Calculated properties

orthorhombic HfLa2N5V (Cmc2_1), (010) surface plane, outermost layer N, subsurface N, from the bulk band edges by r²SCAN -> conduction band minimum below the vacuum level 4.2 eV
NbVO4 (I41md), (100) surface, ending in O over NbVO2, from the bulk band edges by HSE06 -> conduction band minimum below the vacuum level 4.6 eV
monoclinic LaO24Y15 (C2), (011) surface plane, outermost layer 3 O, subsurface 6 O, from the bulk band edges by r²SCAN -> conduction band minimum below the vacuum level 1.5 eV
orthorhombic I3PbTl (Cmcm), (001) surface plane, outermost layer a half layer of TlI, subsurface I, from the bulk band edges by HSE06 -> conduction band minimum below the vacuum level 3.5 eV
tetragonal CuO6Sr2Te (I4/m), (001) surface plane, outermost layer a half layer of Sr, subsurface O, from the bulk band edges by r²SCAN -> conduction band minimum below the vacuum level 2.2 eV
orthorhombic C2CaO6Sr (Pmc2_1), (010) surface plane, outermost layer O, subsurface C, from the bulk band edges by HSE06 -> conduction band minimum below the vacuum level 1.2 eV
alpha-PbO2-type GeO2, (021) surface plane, outermost layer O, subsurface O and Ge, from the bulk band edges by r²SCAN -> conduction band minimum below the vacuum level 6.0 eV
Ag2SiTe3 (P21/c), (001) surface, ending in Ag over Te, from the bulk band edges by r²SCAN+rVV10 -> conduction band minimum below the vacuum level 4.2 eV
orthorhombic O2Rb2 (Immm), (011) surface plane, outermost layer Rb, subsurface O, from the bulk band edges by HSE06 (remark: The ionisation energy lies outside the usual range, so it may be wrong) -> conduction band minimum below the vacuum level -0.9 eV
monoclinic MnO4Ti (P2_1/c), (11-1) surface plane, outermost layer O, subsurface MnTiO2, from the bulk band edges by r²SCAN+U -> conduction band minimum below the vacuum level 6.3 eV
C12H16AgClN4O6 (P-421c), (001) surface, ending in 2 H over 2 H (out of H2O2), 2 C (out of C2N2), 2 H, C2O (out of C4O), half a plane of H, 2 C (out of C4O), 2 N (out of C2N2), 2 O (out of H2O2) and AgCl, from the bulk band edges by r²SCAN+rVV10 -> conduction band minimum below the vacuum level -0.8 eV
orthorhombic BGaMgO4 (Pnma), (102) surface plane, outermost layer MgGa, subsurface MgGaO8, from the bulk band edges by r²SCAN -> conduction band minimum below the vacuum level 3.0 eV
monoclinic SSeSi (C2/m), (001) surface plane, outermost layer Se, subsurface S, from the bulk band edges by HSE06 -> conduction band minimum below the vacuum level 3.2 eV
tetragonal Ba4O12TiZr3 (I4mm), (100) surface plane, outermost layer Zr3TiO8, subsurface Ba4O4, from the bulk band edges by r²SCAN -> conduction band minimum below the vacuum level 2.9 eV
orthorhombic FHHgO (P2_12_12_1), (100) surface plane, outermost layer H, subsurface O, F and 2 Hg, from the bulk band edges by HSE06 -> conduction band minimum below the vacuum level 4.8 eV
triclinic CoMnO12V4 (P1), (010) surface plane, outermost layer O (out of VO), subsurface V (out of VO) and 2 O, from the bulk band edges by r²SCAN+U -> conduction band minimum below the vacuum level 5.8 eV